Computed values

the gas-phase protolysis TiH(CH3)Cl2 + H2 → TiH2(CH3)Cl + HCl by ωB97X-D3(BJ) -> Ti-H distance (new bond in the first product) 1.69 Å, Ti-H Mayer bond order (new bond in the first product) 0.97, Hirshfeld charge on the Ti in the first product 0.51 e, H-Cl distance (new bond in the second product) 1.28 Å, H-Cl Mayer bond order (new bond in the second product) 0.99